DFT results

compound & symmetry & system & functional & heat of solution of Pb on Zr's site [eV] & heat of solution of Pb on Zr's site at saturation [eV] & change of volume by one atom of Pb on Zr's site [Å³] \\
\hline
monoclinic N$_{4}$ScZr$_{5}$ & C2/m & Pb at infinite dilution & r2SCAN & 2.78 & 3.45 & 4.2 \\